Computed values

LiP2SbSe6 (space group R-3, no. 148) was studied in DFT-r2SCAN, where its formation energy from the elements equals -0.41 eV/atom.
OsSc (space group Pm-3m, no. 221) was studied in DFT-r2SCAN, where its net magnetic moment μ equals 0.00 Bohr magnetons per atom.
Within an independent-particle absorption spectrum (r2SCAN+rVV10, shifted to HSE06's gap), Li4Br3Cl (space group Pm-3m) (gap: HSE06, wavelength: 193, thickness: 500) is found to have a calculated absorption onset relative to the band gap of 0.02 eV, a RI at 193 nm of 2.30 and a Δn at 193 nm of 0.000.
TlCu3Te3 (space group P63/m) was studied in r2SCAN+rVV10, where its formation energy from the elements equals -0.06 eV/atom.